Calculated properties

- wurtzite GaN in P63mc, Cd on Ga's site next to Mn on Ga's site, charge -1, spin 2, about Cs symmetry, nucleus: Mn with 4 N at 1.87 to 2.01 Å, part of the defect and with the most spin: PBEsol on HSE06 geometries (remark: transition-metal guests' couplings missed their lab check; the orbital term is left out, and may be large) A_iso(⁵⁵Mn) -84.0 MHz, axial hyperfine constant b(⁵⁵Mn) (A∥ = A_iso + 2b) -17.5 MHz